We ran B3LYP-D4/C-PCM with no outer waters on aqueous [Y(HO2)(H2O)6]²⁺ (distorted dodecahedral, singlet, ligand bound by 1 O and 1 OH, protonated at coordinated O; ligand, in any protonation state: peroxide) and found that its bond length between Y and the ligand O atom is 2.205 Å, its bond length from Y to the ligand's OH is 2.399 Å, its length of the shortest Y–OH₂ bond is 2.405 Å and its length of the longest yttrium–water bond is 2.426 Å.